DFT results

formula & symmetry & system & theory & bulk modulus B [GPa] \\
\hline
barium palladium sulfide Ba2PdS & R-3m, #166 & using the Ba2PdSe cell parameters & PBEsol & 31 \\
Ba3SrW2O6F8 & P1 & - & PET-OMat-S (machine-learned potential) & 54 \\